First-principles data

Q: What does DFT (r2SCAN) give for MnNi4Pt4 (No. 139)?
A: The reflectance at 450 nm is 60 %, the reflectance at 550 nm is 61 %, the reflectance at 633 nm is 65 % and the reflectance at 650 nm is 66 %.

Task: estimate the DFT (r2SCAN) result for ZrPd6Ag (No. 123).
Answer: reflectance at 450 nm 61 %, reflectance at 550 nm 58 %, reflectance at 633 nm 55 % and reflectance at 650 nm 54 %